Computed values

Within PBEsol on r2SCAN geometries, Bi migration by the vacancy mechanism in ScAl (space group Pm-3m) (on Al's site, paired with a vacancy of Al) (remark: the same calculation in r2SCAN missed its lab check; the whole cell distorts, so it may depend on the cell's size; an upper bound) is found to have a diffusion activation energy at constant vacancy concentration of 2.19 eV. Within PBEsol on r2SCAN geometries, Mg diffusing by the vacancy mechanism in Ti3SiC2 (space group P6_3/mmc) (replacing silicon, with a silicon-site vacancy as its partner) (remark: the same calculation in r2SCAN missed its lab check) is found to have a diffusion activation energy at constant vacancy concentration of 1.13 eV. Au migration by the vacancy mechanism in Ni2Al3 (space group P-3m1) (on Al's site, paired with a vacancy of Al) was studied in optB86b-vdW on r2SCAN geometries (remark: the same calculation in r2SCAN missed its lab check), where its diffusion activation energy at constant vacancy concentration equals 0.77 eV. Ni diffusing by the vacancy mechanism in MoC (molybdenum carbide) (space group P-6m2) (replacing carbon, with a carbon-site vacancy as its partner) was studied in optB86b-vdW on r2SCAN geometries (remark: the same calculation in r2SCAN missed its lab check), where its diffusion activation energy at constant vacancy concentration equals 1.59 eV.